Simulation summary

Q: What does r²SCAN give for Pd6Au2B in Fm-3m (remark: metallic, and in good metals electrons carry most of the heat)?
A: The bulk over shear modulus is 4.10, the longitudinal sound speed is 4.19 km/s, the transverse sound speed is 1.80 km/s, the mean sound speed is 2.03 km/s, the Debye temperature is 247 K and the minimum lattice thermal conductivity is 0.72 W/(m K).

Task: estimate the r²SCAN result for VPd2Ag in P4/mmm.
Answer: volume 15.3 Å³ per atom

Task: estimate the r²SCAN result for CaAg3F6 in Cmmm.
Answer: electron effective mass 16.00 electron masses

Task: estimate the r²SCAN result for KNF6 in R-3m.
Answer: electrons per atom (filled shells, K 3p) 6.0, band centre from the valence band top (filled shells, K 3p) -9.24 eV, electrons per atom (filled shells, N 2p) 2.0, band centre from the valence band top (filled shells, N 2p) -7.05 eV, electrons per atom (filled shells, F 2p) 5.2 and band centre from the valence band top (filled shells, F 2p) -1.80 eV

Q: What does r²SCAN give for La7RhPt4 in Cm?
A: The states at the Fermi level is 0.71 per eV per atom.

Task: estimate the r²SCAN result for MgAgGa4 in P2/m.
Answer: unscreened plasma energy of free electrons 8.80 eV, least unscreened plasma energy over polarisations 7.97 eV, lowest plasmon 13.17 eV, plasmonic quality −ε1/ε2 at 633 nm 1.2, sunlight absorbed by an opaque piece 15 % and daylight through a 10 nm film 11 %

Q: What does r²SCAN give for La4N2S in C2/m?
A: The wavelength (dip in reflectance) is 490 nm and the reflectance (dip in reflectance) is 16 %.

Task: estimate the r²SCAN result for Hf3Co8Ni in R3m.
Answer: elastic constant (C11) 269 GPa, elastic constant (C12) 142 GPa, elastic constant (C13) 128 GPa, elastic constant (C33) 304 GPa, elastic constant (C44) 55.9 GPa and elastic constant (C14) -3.8 GPa

Q: What does r2SCAN+U shifted to the HSE06 gap give for MgZn4Co6O16 in Cm?
A: The refractive index at long wavelengths is 2.60, the electronic permittivity is 6.79, the refractive index at 589 nm is 3.11, the birefringence at long wavelengths is 0.274, the birefringence at 589 nm is 0.441 and the onset of direct absorption at 1 per μm is 1.75 eV.

Q: What does r2SCAN+U+rVV10 give for Rb3CuHg2Cl9 in C2/m?
A: The field gradient Vzz (Cu) is -14.1 ×10²¹ V/m², the field gradient's asymmetry (Cu) is 0.00, the quadrupole coupling size (Cu) is 75.1 MHz and the highest NQR line (Cu) is 37.6 MHz.

Q: What does r²SCAN give for ZrTi3As2 in I4mm?
A: The reflectance (450 nm) is 46 %, the reflectance (550 nm) is 50 %, the reflectance (633 nm) is 55 % and the reflectance (650 nm) is 55 %.

Q: What does r²SCAN give for alpha-zirconium diantimonide?
A: The states at the Fermi level per eV per atom of its element (Zr 4d) is 0.23, the states at the Fermi level per eV per atom of its element (Sb 5s) is 0.012 and the states at the Fermi level per eV per atom of its element (Sb 5p) is 0.12.